Task: estimate the r2SCAN+rVV10 result for ordered La3AsTe0.5S1.5 [C2/m].
Answer: average Bader volume per La atom 23.2 Å3, average Bader volume per As atom 34.7 Å3, average Bader volume per Te atom 39.2 Å3 and average Bader volume per S atom 29.4 Å3

Q: What does r²SCAN give for Ga2IrLa2 [C2/m]?
A: The average Bader volume per La atom is 24.2 Å3, the average Bader volume per Ir atom is 27.6 Å3 and the average Bader volume per Ga atom is 24.3 Å3.